{"compound": "CsPuSe2", "space_group": "R-3m", "method": "r²SCAN+rVV10", "net spin moment [μ_B/atom]": 1.25}
{"compound": "ScTiPdPt", "space_group": "F-43m, #216", "method": "r2SCAN", "average Bader volume per Sc atom [Å³]": 9.9, "average Bader volume per Ti atom [Å³]": 10.5, "average Bader volume per Pd atom [Å³]": 21.1, "average Bader volume per Pt atom [Å³]": 25.3}
{"compound": "YScS2", "space_group": "R3m, #160", "method": "r2SCAN", "imaginary part of the dielectric constant due to interband transitions at 3 eV": 1.8, "imaginary part of the dielectric constant due to interband transitions at 5 eV": 5.9}
{"compound": "Rh2In", "space_group": "Pnma, #62", "method": "r2SCAN", "bare conduction-electron plasma energy E_p [eV]": 3.36, "minimum principal-axis bare plasma energy ħω_p,min [eV]": 3.01, "negative of the ratio of the real to the imaginary part of the permittivity at 633 nm": 0.54, "solar absorptance α_s (opaque) [%]": 33, "luminous transmittance of a 10 nm thick film [%]": 21, "width of the energy range where the principal components of Re ε differ in sign [eV]": 0.00}